Computed values

O vacancy with added H and F near the interface of amorphous Al2O3 on amorphous InGaZn4O7, 0.2 Å into the amorphous Al2O3 from interface 1
functional: HISS
remark: one site in one model; the same calculation in HSE06 missed its lab check
defect level (+2/0) above EV of a-InGaZn4O7: 3.37 eV

interstitial hydrogen near the interface between amorphous HfO2 and the underlying amorphous InGaZn4O7, 3.4 Å into the amorphous InGaZn4O7 from interface 1, bonded to 1 O at charge +1, bonded to 2 Zn at charge -1
functional: TASK
remark: one site in one model; a metastable level in HSE06; the glass itself may hold the carrier; a charge may be bound only by the small cell; the same calculation in HSE06 missed its lab check
defect level (0/-1) above EV of a-InGaZn4O7: 0.42 eV